Computed values

compound & system & method & remark & quadrupole coupling C_Q of ¹⁷O [MHz] & field-gradient asymmetry η \\
\hline
amorphous InGaZnO4 of low density (5.24 g/cm³) & O atom (bonded to 1 In and 2 Zn; 3.61 Å from the defect) at an O vacancy (charge +2; the missing O was bonded to 1 Ga and 3 Zn; nearest metals Zn at 1.8 Å, Ga at 2.0 Å, Zn at 2.8 Å, Zn at 2.8 Å and In at 3.5 Å) & r2SCAN & such values missed their lab check; a learned potential made the glass; includes a lasting rearrangement of the glass & 3.40 & 0.37 \\